Calculations on Ta2Fe3Ir in P63/mmc with DFT (r2SCAN) yield a calculated band gap with spin-orbit coupling of 0.00 eV.

Calculations on tetragonal Hf3Mn2Au in P4/mmm with DFT (r2SCAN) yield a calculated band gap with spin-orbit coupling of 0.00 eV.

Calculations on W3Ga in Pm-3n with DFT (r2SCAN) yield a calculated band gap with spin-orbit coupling of 0.00 eV.

With DFT (r2SCAN), we obtain for orthorhombic PtZn3 in Pmmn a calculated band gap with spin-orbit coupling of 0.00 eV.

With hybrid DFT (HSE06), we obtain for trigonal SrAl2Sn2 in P-3m1 a calculated band gap with spin-orbit coupling of 0.00 eV.

Calculations on monoclinic PdTe2 (palladium ditelluride) in C2/m with hybrid DFT (HSE06) yield a calculated band gap with spin-orbit coupling of 0.00 eV. In the lab, PdTe2 (C6, P-3m1) shows a band gap of 0 eV (a metal, no gap).

Calculations on Cs4Bi2MnCl12 in R-3m with hybrid DFT (HSE06) yield a calculated band gap with spin-orbit coupling of 3.15 eV.

Calculations on BaAg2Au in R3m with DFT (r2SCAN) yield a calculated band gap with spin-orbit coupling of 0.00 eV.

Calculations on orthorhombic Ho5PdSb2 in Pnma with r2SCAN+rVV10 (remark: 4f levels left out) yield a calculated band gap with spin-orbit coupling of 0.00 eV.

With r2SCAN+U+rVV10, we obtain for orthorhombic Rb2VI5Br in Fmm2 a calculated band gap with spin-orbit coupling of 0.00 eV.

Calculations on YAu2Te3 in C2/m with hybrid DFT (HSE06) yield a calculated band gap with spin-orbit coupling of 0.00 eV.

Calculations on cubic NaBa4Sb3O12 in Im-3m with hybrid DFT (HSE06) yield a calculated band gap with spin-orbit coupling of 3.58 eV.

With DFT (r2SCAN), we obtain for Mg5PtZn4 in P4/mmm a calculated band gap with spin-orbit coupling of 0.00 eV.

With DFT (r2SCAN), we obtain for orthorhombic KHg6 in Pnma a calculated band gap with spin-orbit coupling of 0.00 eV.

With DFT (r2SCAN), we obtain for rhombohedral AcTi4S8 in R-3m a calculated band gap with spin-orbit coupling of 0.00 eV.

Calculations on rhombohedral Ti4Ni3Ir in R-3m with DFT (r2SCAN) yield a calculated band gap with spin-orbit coupling of 0.00 eV.

Calculations on Rb4NiSbCl12 in Cmmm with hybrid DFT (HSE06) yield a calculated band gap with spin-orbit coupling of 1.20 eV.

Calculations on monoclinic Cs3Pb2CeSe6 in C2/m with r2SCAN+rVV10 yield a calculated band gap with spin-orbit coupling of 0.00 eV.

Calculations on orthorhombic Hf2CuAl in Amm2 with DFT (r2SCAN) yield a calculated band gap with spin-orbit coupling of 0.00 eV.

With hybrid DFT (HSE06), we obtain for trigonal ordered Mg0.125Cd0.875O in P3m1 a calculated band gap with spin-orbit coupling of 1.44 eV.

With hybrid DFT (HSE06), we obtain for trigonal BiGaSbO6 in P-31c a calculated band gap with spin-orbit coupling of 0.00 eV.

Calculations on tetragonal CaLa2SnC in P4/mmm with hybrid DFT (HSE06) yield a calculated band gap with spin-orbit coupling of 0.00 eV.

Calculations on La2Pd3PtP4 in P-4m2 with hybrid DFT (HSE06) yield a calculated band gap with spin-orbit coupling of 0.00 eV.

Calculations on hexagonal La5Pt3 in P63/mcm with DFT (r2SCAN) yield a calculated band gap with spin-orbit coupling of 0.00 eV.